With r2SCAN, we obtain for the Mössbauer hyperfine parameters of 197Au in cubic YAu3 [No. 223] a quadrupolar splitting for Au of -2.61 mm/s, a principal EFG component Vzz at the Au site of -24.6 ×10²¹ V/m² and an Au-site field-gradient asymmetry parameter of 0.00.
With r2SCAN, we obtain for orthorhombic Sc2ZrGa4 [No. 71] an AFM–PM transition temperature TN of 96 K.
With r2SCAN + SOC, we obtain for rhombohedral Cu2Cr3TiS8 [No. 166] a chromium orbital moment m_orb for S ∥ c of -0.016 Bohr magnetons and a local orbital moment on Cr for spin quantisation along the a axis of -0.017 Bohr magnetons.
Calculations on N on O's site in Sr3CaHf4O12 [Pm] (site 2c at 0.71 0.29 0.69, in the growth that favours it most) with r2SCAN with HSE06 band edges yield a defect formation energy ΔHD,q (q = +1, EF = EV) of 0.64 eV.
With r2SCAN + SOC, we obtain for electrons in the conduction band of trigonal ordered Mg0.2Zn0.8O [No. 156] a peak thermoelectric power factor per relaxation time at 300 K of 1.9 ×10¹⁰ W/(m K² s), a peak thermoelectric power factor per relaxation time at 600 K of 4.0 ×10¹⁰ W/(m K² s) and a peak thermoelectric power factor per relaxation time at 900 K of 6.1 ×10¹⁰ W/(m K² s).
With r2SCAN, we obtain for the Mössbauer hyperfine parameters of 197Au in hexagonal Sr2Au3Al6 [No. 189] a quadrupolar splitting for Au of -1.46 mm/s, a principal EFG component Vzz at the Au site of -13.5 ×10²¹ V/m² and an Au-site field-gradient asymmetry parameter of 0.38.
With HSE06 with a spin-orbit shift, we obtain for MoSeTe on Bi2Se3 (remark: unreliable, as it has next to no gap) a computed band gap Eg of the bottom layer of 0.792 eV and a computed band gap Eg of the top layer of 1.592 eV.
With r2SCAN with HSE06 band edges, we obtain for the point defect Ba_i in yavapaiite-type BaGe(PO4)2 (in the growth limit that most favours this defect) (remark: further charges may be stable) an E_form (EF at midgap) of 3.60 eV.
With r2SCAN, we obtain for triclinic Rb2MnSe2S [No. 2] (remark: With all its spins parallel, the crystal lies 31 meV per spin above this order in r2SCAN+rVV10, which is far less than in the model. So its spins don't follow the model, and none of these values can be relied on) a lowest spin-wave speed c_min of 4.6 km s⁻¹.
With HSE06 + SOC, we obtain for the InAsSb (Sb fraction 0.3125)/In0.375Ga0.625As0.0625Sb0.9375 interface, strained to InAs0.6875Sb0.3125 (001) a computed band gap Eg of the first layer of 0.073 eV and a computed band gap Eg of the second layer of 0.273 eV.
Calculations on tetragonal Nb8Ir [No. 139] with r2SCAN yield a principal EFG component Vzz at the Ir site of 26.6 ×10²¹ V/m², an Ir-site field-gradient asymmetry parameter of 0.00, an absolute value of the nuclear quadrupole coupling constant of iridium of 526 MHz and a highest NQR transition frequency for Ir of 263 MHz.
Calculations on orthorhombic Cs3HgSn4 [No. 59] with r2SCAN yield a principal EFG component Vzz at the Hg site of -32.3 ×10²¹ V/m², a Hg-site field-gradient asymmetry parameter of 0.72, an absolute value of the nuclear quadrupole coupling constant of mercury of 303 MHz and a highest NQR transition frequency for Hg of 164 MHz.
With r2SCAN+rVV10, we obtain for rhombohedral La7ReCl12 [No. 148] an E_form of -2.25 eV atom⁻¹.
With r2SCAN, we obtain for triclinic Ni2Pd5Au2 [No. 2] an absolute value of the nuclear quadrupole coupling constant of gold of 55.6 MHz and a highest NQR transition frequency for Au of 30.4 MHz.
With r2SCAN, we obtain for rhombohedral AlTa3(PO4)6 [No. 146] (calculated at 300 K) a phonon frequency below which 50% of the heat is carried of 53 cm^-1 and a phonon frequency below which 90% of the heat is carried of 195 cm^-1.
Calculations on Fm-3m LaTe(100) on P-43m Cu3NbS4(110) with r2SCAN+rVV10 (remark: this method failed a lab check: work of separation) yield a separation work of 0.73 J m⁻².